Calculated properties

tetragonal Mn2Al (space group I4/mmm), treated as non-magnetic | DFT-r2SCAN | heat of formation 0.0 eV atom⁻¹
cubic CsCrN2 (space group Fd-3m) | DFT-r2SCAN | heat of formation -0.6 eV atom⁻¹